Calculated properties

Compound & System & Functional & Remark & Transition level below conduction band (+1/-1) [eV] \\
\hline
substitutional Cl at the O site in amorphous InGaZnO$_{4}$ & O site, original bond lengths Ga–O 1.90 Å, Zn–O 2.13 Å, In–O 2.18 and 2.25 Å & DD-PBE0 & a learned potential made the glass; not checked against measurements; one site in one model; the ion has left its site, so it's more like an interstitial near a neutral vacancy; includes a lasting rearrangement of the glass & -0.23 \\